Simulation summary

rock-salt cadmium telluride (space group Fm-3m), (001) in-plane biaxial strain of +0.5% by LDA -> mean Fermi speed 5.608 10⁵ m/s
Cu3Au-type PtCu3 by PBEsol (remark: doubtful) -> mean Fermi speed 5.061 10⁵ m/s
cubic CeMg (space group Pm-3m), +2.4% uniaxial deformation along [001] by PBEsol -> mean Fermi speed 0.917 10⁵ m/s, strain-induced change in total energy 0.824 meV atom⁻¹, σ (uniaxial, tension positive) 0.361 GPa
ω-titanium, pressurized to 2 GPa by PBE -> mean Fermi speed 2.262 10⁵ m/s
nickeline (nickel arsenide) (space group P63/mmc), initial space group P63/mmc by PBE (remark: doubtful) -> mean Fermi speed 5.320 10⁵ m/s
cubic LiCdAuSn (space group F-43m) by optB88-vdW (remark: doubtful) -> mean Fermi speed 10.03 10⁵ m/s
rhombohedral VNbCB (space group R3m), at the lattice parameters of VNbCN by PBE -> mean Fermi speed 3.818 10⁵ m/s
orthorhombic Ru3Ir (space group Pmm2), (001) in-plane biaxial strain of +3% by PBEsol (remark: doubtful) -> mean Fermi speed 5.073 10⁵ m/s
TiGe2 (space group P6/mmm) by r2SCAN -> mean Fermi speed 5.667 10⁵ m/s, structural energy difference relative to the Immm form 192.9 meV atom⁻¹
PdS2 (space group P-3m1), at 3 GPa by r2SCAN (remark: doubtful) -> mean Fermi speed 4.788 10⁵ m/s
TaCrN2 (space group P4/mmm) by PBEsol (remark: doubtful) -> mean Fermi speed 6.233 10⁵ m/s
hexagonal elemental mercury (space group P6/mmm) by r2SCAN -> mean Fermi speed 10.34 10⁵ m/s
PbSnCTe (space group R3m) by LDA -> mean Fermi speed 4.037 10⁵ m/s
Zn2Bi (space group P6/mmm) by RPBE+SOC -> mean Fermi speed 9.101 10⁵ m/s
tetragonal Cd3Al (space group P4/mmm), at the lattice parameters of Ga3Al by LDA (remark: doubtful) -> mean Fermi speed 11.64 10⁵ m/s
orthorhombic AgAu2 (space group Immm), (001) in-plane biaxial strain of -4.5% by revPBE (remark: doubtful) -> mean Fermi speed 11.85 10⁵ m/s